Simulation summary

r²SCAN-D4//ωB97X-D3(BJ) predicts that gaseous PtF3⁺ (triplet, cation of: platinum trifluoride) (remark: a ground state's spin is unsure) has a ΔE_elec(singlet − triplet) of 0.16 eV.